When V_Cu in Cu₂SiSeS₂ in #44 (in the growth that favours it most) is calculated with r²SCAN with HSE06 band edges, the defect formation energy at mid-gap is 0.26 eV.

When Zn_Cu in orthorhombic Cu₂ZnSiS₄ (in the growth that favours it most) is calculated with r²SCAN with HSE06 band edges, the defect formation energy at mid-gap is 0.91 eV.